Crystal & Space group & Case & Functional & Remark & Result \\
\hline
MoS2 & - & sheet & DFT (PBE) & without LO-TO splitting & ω_max(Γ) 459 cm^-1 \\
trigonal Al3GaIn2N6 & P3m1 & - & DFT-LDA & - & crystallographic density Dx 6.638 g/cm³; average nearest-neighbor distance 2.096 Å; lattice constant a 3.002 Å; length of lattice vector c 14.88 Å; mean distance between the indium site and the 6 closest atoms 2.255 Å \\
tetragonal BaFeO6Sn2 & P4/mmm & - & DFT (PBE) & - & density of electronic states g(E) within roughly 0.2 eV on either side of the Fermi level 0.363 states/eV per atom; degree of spin polarisation around EF -99.96 %; largest local magnetic moment (spin contribution) 3.590 Bohr magnetons \\
tetragonal O9SnSr3Ti2 & P4/mmm & +1.2% [100] uniaxial strain & DFT (PBE) & - & mean atomic volume 12.9 A^3/atom \\
tetragonal Lu2MgO4 & I4/mmm & in the MgSc2O4 lattice & DFT (PBEsol) & - & me* 0.36 m₀ \\
Tl2DyCuCl6 & Fm-3m & - & DFT (PBEsol) & - & magnetic moment 0.50 μ_B/atom \\
Pb2Sn4S3Se3 & P2/m & - & DFT (PBEsol) & - & calculated E_gap 0.00 eV \\
rhombohedral Al2CaO6Ti & R32 & - & HSE06 hybrid DFT & - & calculated E_gap 3.50 eV \\